First-principles data

compound, space group, system, method, DOS within ~0.2 eV of E_F [states/eV per atom], mean carrier speed at the Fermi energy [10⁵ m/s]
orthorhombic WPt, Pmma, using the TaPt cell parameters, LDA, 0.698, 3.892